DFT-PBEsol predicts that Sb4Si3 in P6_3/m (-1.5% uniaxial strain along [1-100]) has a volume per atom of 31 Å³/atom.
PET-OMAD-S (machine-learned potential) gives C2SiTa in P3m1 (P3m1 order with 38% unlike pairs) a total energy with respect to the P3m1 configuration with 25% unlike-atom pairs of 27.64 meV atom⁻¹.
PET-MAD-S 1.6+D3(BJ) (machine-learned potential) gives Zn2SeTe in P-4m2 (-1% uniaxial strain along [110]) a lowest zone-center optical phonon frequency (negative if imaginary) of 66.69 cm⁻¹.
GFN1-xTB (tight binding) gives wurtzite AsIn in P6_3mc (+0.75% shear strain between [1-100] and [11-20]) a lowest zone-center optical phonon frequency (negative if imaginary) of 13.90 cm⁻¹.
revPBE gives CdMnO2 in R-3m (+0.75% biaxial strain in the (0001) plane) (remark: not the ground state) a magnetic moment of 1.2 μ_B/atom.
PW91 gives MoReS4 in Pm (+1% uniaxial strain along [100], other dimensions held) an electronic DOS in a window of about ±0.2 eV centered on the Fermi energy of 0.531 states/eV per atom.
SevenNet-l3i5 (machine-learned potential) gives InGaAl2O6 in R3 (+2.4% uniaxial strain along [0001]) an E(ε) − E(0) of 4.739 meV atom⁻¹ and a σ (uniaxial, tension positive) of 6.367 GPa.
PET-OMat-S (machine-learned potential) gives S4Se2TaTi2 in P-3m1 (remark: doubtful: it includes the strain energy of another functional's geometry) a formation energy of -1.1 eV/atom.
DFT-PBE predicts that IrLi2O6Re in R-3 has a formation energy of -1.5 eV/atom.
HSE06@PBE predicts that ordered Mg2Ge0.5Si0.5O4 in P3m1 (+1.5% biaxial strain in the (0001) plane) has a calculated Eg of 5.5 eV.
MACE-MPA-0 (machine-learned potential) gives TaNbN2 in P-6 (remark: without LO-TO splitting) a top zone-centre optical mode of 573 cm⁻¹.
PBE+U gives Ni2B2O5 in P-1 a volume per atom of 10 Å³/atom.